Simulation summary

Task: estimate the RPBE result for Co(0001)-supported Fe4 cluster (unreacted with the surface) (remark: the same calculation in r2SCAN+rVV10 missed its lab check).
Answer: energy of the heaped or upright form less the flat-lying form 1.12 eV

Task: estimate the HSE06-D3(BJ)//r2SCAN+rVV10 result for the ligand transfer F* + AlCl2(CH3) → Cl* + AlFCl(CH3), which hands Cl to a top Zr atom (originally bonded to 5 F and 3 O) on fluorinated (-111)-oriented slab of monoclinic ZrO2 with 18.0 × 10¹⁴ fluorine atoms per cm² (1.33 nm^2 surface supercell) (remark: not checked against measurements; the starting site has a lower form; the surface is metastable, as it has a lower form).
Answer: adsorption energy before reaction (negative if bound) -1.58 eV, reaction energy (from the separated reactants to the separated products) 0.11 eV, reaction energy (from the separated reactants to the adsorbed products, before desorption) -1.54 eV and desorption energy of the gaseous product 1.65 eV